Computed values

ScZnGa4 (space group Immm) / r²SCAN / permittivity at 633 nm (ε1) -11 / permittivity at 633 nm (ε2) 32
C20H14O2S2 (space group C2/c) / r²SCAN+rVV10 / field gradient Vzz (O) -15.7 ×10²¹ V/m² / field gradient's asymmetry (O) 0.06 / quadrupole coupling size (O) 9.70 MHz / highest NQR line (O) 2.91 MHz / field gradient Vzz (S) 16.7 ×10²¹ V/m² / field gradient's asymmetry (S) 0.49